crystal, space group, theory, remark, result
Ba2RuSnO6, "P4/mmm, #123", SevenNet-l3i5 (machine-learned potential), -, lowest optical phonon at the zone centre (negative if imaginary) 86.38 cm⁻¹
Cd2SSe, "P3m1, #156", LDA+SOC, -, theoretical smallest direct gap 0.284 eV
Na3Cl2Br, "P-6m2, #187", PW91, without LO-TO splitting, highest zone-center phonon frequency 241 cm⁻¹
CaZn5, "F-43m, #216", PBE, -, density 5.679 g/cm³; mean distance to the nearest neighbour 2.820 Å; lattice constant a 7.543 Å; mean distance from the Zn site to its first shell of neighbours 2.865 Å